DFT results

## BaMn₂P₂ (I4/mmm, No. 139)
r2SCAN results
percent a-axis strain at 1% volumetric strain: 0.31
relative change in cell parameter c (%) for a relative volume change of 1%: 0.39

## anti-Ruddlesden–Popper Ca₄Bi₂O
r2SCAN+rVV10 results
percent a-axis strain at 1% volumetric strain: 0.31
relative change in cell parameter c (%) for a relative volume change of 1%: 0.38

## ferroelectric lithium niobate
r2SCAN results
percent a-axis strain at 1% volumetric strain: 0.36
relative change in cell parameter c (%) for a relative volume change of 1%: 0.27

## Ga₂MoO₆ (P4₂/mnm, No. 136)
r2SCAN results
percent a-axis strain at 1% volumetric strain: 0.39
relative change in cell parameter c (%) for a relative volume change of 1%: 0.22

## PdCrO2 (R-3m)
r2SCAN+U results
percent a-axis strain at 1% volumetric strain: 0.45
relative change in cell parameter c (%) for a relative volume change of 1%: 0.11

## SrY2O4 (Pnma)
r2SCAN results
percent a-axis strain at 1% volumetric strain: 0.49
Δb/b (%) per 1% ΔV/V: 0.20
relative change in cell parameter c (%) for a relative volume change of 1%: 0.31

## Ca2PtGe3 (P6/mmm)
r2SCAN results
percent a-axis strain at 1% volumetric strain: 0.18
relative change in cell parameter c (%) for a relative volume change of 1%: 0.63

## molybdenum mononitride (P6₃/mmc, No. 194)
r2SCAN results
percent a-axis strain at 1% volumetric strain: 0.37
relative change in cell parameter c (%) for a relative volume change of 1%: 0.26

## LiNdSn (P6₃mc, No. 186)
r2SCAN results
percent a-axis strain at 1% volumetric strain: 0.31
relative change in cell parameter c (%) for a relative volume change of 1%: 0.38

## HgCd₂O₃ (R3̄m, No. 166)
r2SCAN results
percent a-axis strain at 1% volumetric strain: 0.46
relative change in cell parameter c (%) for a relative volume change of 1%: 0.08

## CaGaO(BO₃) (Ccc2, No. 37)
r2SCAN results
percent a-axis strain at 1% volumetric strain: 0.46
Δb/b (%) per 1% ΔV/V: 0.30
relative change in cell parameter c (%) for a relative volume change of 1%: 0.24

## Mn₃WO₆ (R3̄, No. 148)
r2SCAN+U results
percent a-axis strain at 1% volumetric strain: 0.26
relative change in cell parameter c (%) for a relative volume change of 1%: 0.47

## orthorhombic-I HfO2 (Pbca)
r2SCAN results
percent a-axis strain at 1% volumetric strain: 0.37
Δb/b (%) per 1% ΔV/V: 0.35
relative change in cell parameter c (%) for a relative volume change of 1%: 0.27

## Na₅Gd₄Si₄O₁₆F (I4̄, No. 82)
r2SCAN results
percent a-axis strain at 1% volumetric strain: 0.36
relative change in cell parameter c (%) for a relative volume change of 1%: 0.29

## HoAsS (Pnma)
r2SCAN results
remark: In frozen waves, with the same functional and other k-points, the mode nearest to the one at 109 cm⁻¹ lies at 97, so that frequency is doubtful; In frozen waves, with the same functional and other k-points, the mode nearest to the one at 113 cm⁻¹ lies at 97, so that frequency is doubtful
percent a-axis strain at 1% volumetric strain: 0.37
Δb/b (%) per 1% ΔV/V: 0.29
relative change in cell parameter c (%) for a relative volume change of 1%: 0.33

## CuAu-ordered copper indium telluride (P4̄m2, No. 115)
r2SCAN+rVV10 results
percent a-axis strain at 1% volumetric strain: 0.35
relative change in cell parameter c (%) for a relative volume change of 1%: 0.31